Simulation summary

hydroxylated α-Al2O3(0001), with 15.3 bridging OH per nm², surface O atom (bonded to H and 2 Al, and to Hf of the adsorbate; donating 2 H bonds to O; level with the adsorbate-free surface's top heavy atom; O-Al 1.85 to 2.06 Å, O-adsorbate Hf 2.30 Å) beside the adsorbed product of the step O-HfCl3* + H2O → O-HfCl2(OH)* + HCl (earlier: HfCl4 binds at O-H and loses Cl as HCl), coverage 0.73 per nm² by r2SCAN+rVV10 (remark: the product may have lower forms) => bond length O-H 0.98 Å, shortest hydrogen-bond length from H to its acceptor (donated to O) 2.04 Å
silanol-terminated SiO2 (α-cristobalite, (101) face) with 4.9 single ≡Si–OH sites per nm², surface O atom (bonded to H and Si, and to Hf of the adsorbate; level with the adsorbate-free surface's top heavy atom) beside the adsorbed product of the step O-Hf(NEtMe)3* + Me2NNH2 → O-Hf(NEtMe)2(NHNMe2)* + HNEtMe (earlier: Hf(NEtMe)4 binds at O-H and loses NEtMe as HNEtMe), 0.61 nm⁻² coverage by r2SCAN+rVV10 (remark: the product may have lower forms) => bond length O-H 0.97 Å, bond length O-Si 1.65 Å, bond length O-Hf (to the adsorbate) 2.51 Å
HfO2(001) (monoclinic, clean surface), surface O atom (bonded to H and 2 Hf; donating an H bond to Cl; 0.1 Å above the adsorbate-free surface's top heavy atom) beside reacted HCl (split into Cl (on Hf) and H (on O)), 0.95 nm⁻² coverage by r2SCAN+rVV10 (remark: the surface is metastable, as it has a lower form; other products may be lower) => bond length O-H 0.97 Å, shortest bond length O-Hf 2.08 Å, longest bond length O-Hf 2.17 Å, hydrogen-bond length from H to its acceptor (donated to Cl) 2.40 Å